[PET-OMAD-S (machine-learned potential)] tetragonal ScHfBi (space group P4/nmm, No. 129): Hill shear modulus = 32.33 GPa, polycrystalline Young's modulus (Hill) = 85.36 GPa, elastic stiffness constant C11 = 102.9 GPa, elastic stiffness constant C12 = 75.52 GPa, elastic stiffness constant C13 = 49.77 GPa, elastic stiffness constant C33 = 159.0 GPa
[SevenNet-0 (machine-learned potential)] monoclinic LiP3O8 (space group C2/m, No. 12): Hill shear modulus = 23.27 GPa, polycrystalline Young's modulus (Hill) = 59.63 GPa, isotropic Poisson ratio (VRH) = 0.281, longitudinal sound velocity vl (polycrystalline) = 5.360 km s⁻¹, speed of sound (shear waves, polycrystal) = 2.958 km s⁻¹, Debye temperature (elastic) = 430.4 K
[EAM (force field)] tetragonal Ag2CuAl (space group P4/mmm, No. 123): Hill shear modulus = 40.54 GPa, polycrystalline Young's modulus (Hill) = 109.6 GPa, elastic stiffness constant C11 = 155.3 GPa, elastic stiffness constant C12 = 105.7 GPa, elastic stiffness constant C13 = 106.5 GPa, elastic stiffness constant C33 = 156.6 GPa
[EAM (force field)] Ta3W2Mo (space group Cmmm): Hill shear modulus = 97.87 GPa, polycrystalline Young's modulus (Hill) = 257.6 GPa, isotropic Poisson ratio (VRH) = 0.316, longitudinal sound velocity vl (polycrystalline) = 4.678 km s⁻¹, speed of sound (shear waves, polycrystal) = 2.426 km s⁻¹, Debye temperature (elastic) = 316.0 K
[SevenNet-l3i5 (machine-learned potential)] orthorhombic CrFeH (space group Pmma, No. 51): Hill shear modulus = 59.15 GPa, polycrystalline Young's modulus (Hill) = 163.8 GPa, isotropic Poisson ratio (VRH) = 0.385, longitudinal sound velocity vl (polycrystalline) = 6.467 km s⁻¹, speed of sound (shear waves, polycrystal) = 2.797 km s⁻¹, Debye temperature (elastic) = 471.0 K
[MACE-MPA-0 (machine-learned potential)] rhombohedral Al6BAs7 (space group R3m, No. 160): Hill shear modulus = 34.16 GPa, polycrystalline Young's modulus (Hill) = 90.14 GPa, elastic stiffness constant C11 = 134.9 GPa, elastic stiffness constant C12 = 62.30 GPa, elastic stiffness constant C13 = 50.73 GPa, elastic stiffness constant C33 = 151.7 GPa
[SevenNet-l3i5 (machine-learned potential)] orthorhombic ordered Hg0.5Cd0.5Se0.5Te0.5 (space group Pmn2_1, No. 31): Hill shear modulus = 12.33 GPa, polycrystalline Young's modulus (Hill) = 33.29 GPa, isotropic Poisson ratio (VRH) = 0.350, longitudinal sound velocity vl (polycrystalline) = 2.876 km s⁻¹, speed of sound (shear waves, polycrystal) = 1.382 km s⁻¹, Debye temperature (elastic) = 143.6 K
[MACE-MPA-0 (machine-learned potential)] tetragonal Ag8Si (space group I4/mmm, No. 139): Hill shear modulus = 21.55 GPa, polycrystalline Young's modulus (Hill) = 59.45 GPa, elastic stiffness constant C11 = 119.0 GPa, elastic stiffness constant C12 = 50.07 GPa, elastic stiffness constant C13 = 75.81 GPa, elastic stiffness constant C33 = 96.89 GPa